{"formula": "Sc6PtS2", "sg": "P-62m", "xc": "MS0", "cell volume per atom [Å³ per atom]": 19.4}
{"formula": "SnLiRbBr3Cl3", "sg": "P1", "xc": "AM05", "cell volume per atom [Å³ per atom]": 33.8}
{"formula": "AlIn2PSb2", "sg": "Pm", "xc": "DFT (r2SCAN)", "cell volume per atom [Å³ per atom]": 29.8}
{"formula": "Ag2MgSiS4", "sg": "I-42m", "xc": "hybrid DFT (HSE06)", "cell volume per atom [Å³ per atom]": 21.9}